Calculated properties

[LAK] YBi2 (Cmce, orthorhombic): mean atomic volume = 32.5 Å³ per atom
[SevenNet-0 (machine-learned potential)] SnGeSi6 (P-42m), at 1 GPa: mean atomic volume = 21.8 Å³ per atom
[PBEsol] V2SeS (P-6m2, hexagonal) (remark: not the ground state; doubtful: it includes the strain energy of another functional's geometry): ΔHf = -0.66 eV per atom
[PET-MAD-S 1.6 (machine-learned potential)] Cs2Ag2TiSe4 (P4_2/mcm, tetragonal): ΔHf = -1.12 eV per atom
[PBEsol] NbMnB2 (Amm2), spins ferromagnetic: total magnetic moment per atom = 0.47 Bohr magnetons per atom
[HSE06@PBE] beta-NaFeO2-type zinc germanium nitride, +3% biaxial strain in the (001) plane, other dimensions held: calculated minimum direct band gap = 2.753 eV; vs expt.: unstrained ZnGeN2 (Pna21): band gap 3.4 eV (photoluminescence)
[PBEsol] Li3Ge (Fm-3m): calculated density = 2.601 g/cm3
[HSEsol] β-lithium arsenate: calculated minimum direct band gap = 6.446 eV